Calculated properties

Cu3Ni12Co8B6 in Fm-3m | DFT-PBEsol | crystallographic density D_x: 8.65 g/cm³ | density of states at the Fermi energy: 1.09 per eV per atom
EuCo2P2 in I4/mmm | DFT-r2SCAN | crystallographic density D_x: 7.15 g/cm³ | cohesion energy: 4.59 eV/atom | density of states at the Fermi energy: 0.63 per eV per atom
Al5C3N in P63mc | DFT-r2SCAN | crystallographic density D_x: 3.02 g/cm³ | formation energy ΔE_cp relative to the most competing phases: 54 meV atom⁻¹ | cohesion energy: 5.55 eV/atom [experiment: density = 3.039 g/cm³ (X-ray density, X-ray diffraction)]
ε-Ti2N in P42/mnm | DFT-PBE | crystallographic density D_x: 4.90 g/cm³ | formation energy ΔE_cp relative to the most competing phases: -87 meV atom⁻¹ | cohesion energy: 6.60 eV/atom | density of states at the Fermi energy: 0.49 per eV per atom [experiment: density = 4.91 g/cm³ (X-ray density)]
HgTl2F6 in Cmmm | DFT-r2SCAN | crystallographic density D_x: 6.85 g/cm³ | cohesion energy: 2.93 eV/atom
BeCaO2 in I-42d | DFT-r2SCAN | crystallographic density D_x: 3.33 g/cm³ | cohesion energy: 5.80 eV/atom
ScBiBa2O6 in C2/m | DFT-PBE | crystallographic density D_x: 6.86 g/cm³ | formation energy ΔE_cp relative to the most competing phases: -69 meV atom⁻¹ | cohesion energy: 5.32 eV/atom
Cs2Se in P-3m1 | r²SCAN+rVV10 | crystallographic density D_x: 4.13 g/cm³ | cohesion energy: 2.61 eV/atom [experiment: Cs2Se (phase not stated): density = 4.39 g/cm³ (pycnometric), cohesive energy = 2.85 eV per atom (heats of formation)]